| Compound | Case | Functional | Remark | Initial-state Zn 1s binding-energy shift (relative to its element's mean in the defect-free film) [eV] | Initial-state Zn 1s binding-energy shift (relative to the same atom without the defect) [eV] |
|---|---|---|---|---|---|
| amorphous InGaZnO<sub>4</sub> | Zn atom (bonded to 5 O; 2.62 Å from the defect) at interstitial H (charge -1; as a hydroxyl; nearest metals Zn at 2.6 Å, Zn at 2.7 Å, In at 2.7 Å, Ga at 3.1 Å and Ga at 3.3 Å) | DFT (r2SCAN) | not checked against measurements; a learned potential made the glass; metals trap two of the electrons, and in HSE06 such forms are almost never as stable as charge +1; includes a lasting rearrangement of the glass; without the cell's charged background, about 0.2 eV higher per unit of positive charge; with the core hole its sign may differ | 0.28 | 0.24 |